Calculated properties

amorphous InGaZnO4 of low density (5.24 g/cm³), O vacancy (charge +1; the missing O was bonded to 1 Ga and 2 Zn; nearest metals Ga at 1.9 Å, Zn at 2.3 Å, Zn at 2.3 Å, Zn at 3.1 Å and In at 3.7 Å)
functional: HSE06 on r2SCAN geometries
remark: not checked against measurements; a learned potential made the glass; this form is never the stable one in HSE06
overall ESR hyperfine broadening from In, Ga and H nuclei (standard deviation σ): 115.3 mT
standard deviation of the full EPR spectrum due to In, Ga and H hyperfine splittings excluding the largest-contributing nucleus: 16.7 mT
spin-density participation ratio normalised to a cell of about 170 atoms: 0.024